Computed values

At the r2SCAN+rVV10 level, Pd₄Sc₃Zn₂ (C2/m, No. 12) shows an average volume per atom of 16.6 Å^3/atom.